Simulation summary

HgBe2Te3 [Cc, monoclinic]; G0W0 with spin-orbit coupling; calculated energy gap 2.16 eV
InAsSe [Pbam, orthorhombic], elements: metals; r2SCAN+rVV10; minimum anti-site pair energy 2.08 eV